Simulation summary

PBE gives ScN in F-43m (on the lattice of InN) a GH of 47.27 GPa, a Young's modulus E in the Hill approximation of 121.6 GPa, a C11 of 134.5 GPa, a C12 of 74.93 GPa and a C44 of 64.40 GPa.

PBEsol gives ZnInGaTe4 in C2 (remark: doubtful: it relaxed to a cell whose proportions differ from the given one's by over 8%; without LO-TO splitting) a highest phonon wavenumber at q = 0 (without LO–TO splitting) of 208 cm⁻¹.

MACE-MPA-0 (machine-learned potential) gives a 2D form of ordered W0.5Mo0.5S2 (uniaxial strain of -1% in the sheet plane, transverse to the shortest primitive vector) a strain energy per atom of 1.390 meV/atom and a 2D uniaxial stress σ (positive in tension) of -1.499 N/m.

LDA predicts that SrSbO3 in Pm-3m has a V/N of 14.4 Å^3/atom.

LDA predicts that a 2D form of HfSSe (remark: doubtful) has an electron affinity (EA) of 5.24 eV.

LDA predicts that In4Se3S in P3m1 (remark: doubtful: it includes the strain energy of another functional's geometry) has a heat of formation of -0.52 eV per atom.

PET-OMat-S+D3(BJ) (machine-learned potential) predicts that Y2InN3 in Immm has a heat of formation of -1.25 eV per atom.

LDA predicts that Heusler TiFe2Sn (-1.5% (001) biaxial strain) has a lowest optical-branch frequency at the BZ center (negative for an imaginary mode) of 232.3 cm⁻¹.